Calculated properties

m-HfO2, complex formed by a substitutional Si impurity at the Hf site and a Hf vacancy defect, C1-symmetric defect with net charge -3 by PBEsol at r²SCAN's lattice => ⟨d(Si–O)⟩ over 2 O neighbors of the defect Si 1.591 Å